| Crystal | Symmetry | Case | Theory | Remark | Result |
|---|---|---|---|---|---|
| the gas-phase protolysis Ru(EtCp)2 + HCOOH → Ru(EtCp)(HCOO) + EtCpH | - | EtCpH: 1-ethylcyclopentadiene | ωB97X-D3(BJ) | - | reaction entropy at 298 K and 1 bar 46.1 J/(mol K); zero-point contribution to the reaction enthalpy -6.0 kJ/mol |
| 2H-tungsten diselenide | P6₃/mmc | Cu interstitial defect (Cuᵢ) | HSE | a lower state may be missing; a further charge may be stable; this method missed its lab check | highest stable charge 1 e; lowest stable charge 0.00 e |
| gaseous SiF(OMe) | - | name: fluoro(methoxo)silicon | ωB97M-V//ωB97X-D3(BJ) | - | Si 3s share of the orbital emptied by vertical ionization 49 %; Si 3p share of the orbital emptied by vertical ionization 26 %; F 2p share of the orbital emptied by vertical ionization 10 %; O 2p share of the orbital emptied by vertical ionization 6 %; C 2p share of the orbital emptied by vertical ionization 4 %; root-mean-square radius of the orbital emptied by vertical ionization 1.5 Å |
| gaseous SbH3 | - | name: antimony trihydride | ωB97X-D3(BJ) | - | zero-point energy 0.535 eV |
| Ta | Im-3m | free-standing 1.52 nm diameter [100] nanowire, 33 atoms per repeat | PBEsol on rescaled r2SCAN geometries | a slightly lower magnetic state may exist | density of states at the Fermi level 1.20 states/(eV atom) |
| elementary step CH₃Br* + * → CH₃* + Br* on TaSi₂(101̄2) with Si termination | - | - | harmonic transition-state theory on RPBE//rev-vdW-DF2 | - | log10 of the backward rate constant in s⁻¹ (300 °C, per site at unit coverages) -8.9; log10 of the reaction probability per collision from the gas (300 °C) -13.0 |
| amorphous In-Ga-Zn oxide (In:Ga:Zn = 2:3:1) | - | Ga atom (neighbours O at 1.87, 1.89, 1.91, 1.93 and 2.00 Å; nearest metal Ga at 2.84 Å; 2.24 Å from the defect) at an O vacancy (charge +2; the missing O was bonded to 1 In and 2 Ga; nearest metals In at 2.2 Å, Ga at 2.2 Å, Ga at 2.3 Å, In at 3.4 Å and Zn at 3.4 Å) | LAK ΔSCF on r2SCAN geometries | not checked against measurements; a learned potential made the glass; without the cell's charged background, about 0.2 eV higher per unit of positive charge | core-level Ga 2p binding-energy shift (relative to its element's mean in the defect-free film) 0.49 eV |
| the reaction SiCl3* → SiCl2* + Cl* on Rh(111) | - | - | RPBE//rev-vdW-DF2 | not checked against measurements | reaction energy (each species adsorbed separately) -0.59 eV |
| amorphous ternary oxide containing gallium and zinc in a mole ratio of 2 to 1 | - | O atom (neighbours Ga at 1.90 Å (which has 4 O), Ga at 1.91 Å (3 O), Ga at 1.94 Å (4 O); 2.68 Å from the defect) at an O vacancy holding one H (charge 0; as H on metal; the missing O was bonded to 2 Ga and 1 Zn; nearest metals Zn at 1.9 Å, Ga at 2.0 Å, Ga at 2.5 Å, Ga at 2.7 Å and Ga at 3.2 Å) | LAK on r2SCAN geometries | not checked against measurements; a learned potential made the glass; this form is never the stable one in HSE06 | isotropic ¹⁷O hyperfine coupling -73.0 MHz; principal ¹⁷O hyperfine value (smallest in size) -59.0 MHz; principal ¹⁷O hyperfine value (middle in size) -59.0 MHz; principal ¹⁷O hyperfine value (largest in size) -100 MHz |
| bare Ru(0001) | - | C atom (bonded to 2 H and 2 C, and to Ru of the surface) of intact adsorbed 3-hexyne, coverage 0.99 per nm² | r2SCAN ΔSCF on r2SCAN+rVV10 geometries | not checked against measurements | core-level C 1s binding-energy shift (relative to C bonded to 2 H and 2 C in gaseous hexyne, after adding the adsorbate-free surface's work function) -1.39 eV; initial-state part of the C 1s shift (relative to C bonded to 2 H and 2 C in gaseous hexyne, after adding the adsorbate-free surface's work function) 1.52 eV; final-state (screening) part of the C 1s shift (relative to C bonded to 2 H and 2 C in gaseous hexyne, after adding the adsorbate-free surface's work function) -2.91 eV |
| gaseous InMe(NCO)⁺ | - | singlet, cation of: (isocyanato)(methyl)indium | ωB97X-D3(BJ) | - | zero-point energy 1.356 eV; lowest harmonic wavenumber 26 cm-1; highest harmonic wavenumber 3201 cm-1 |
| gas-phase reaction TiF4(NMe3) → TiF4 + NMe3 | - | - | ωB97M-V//PBE0-D3(BJ) | not checked against measurements | bond dissociation enthalpy at 298 K 92.3 kJ/mol; Gibbs energy of reaction at 298 K and 1 bar 43 kJ/mol; Gibbs energy of reaction at 500 K and 1 bar 9 kJ/mol; Gibbs energy of reaction at 700 K and 1 bar -24 kJ/mol |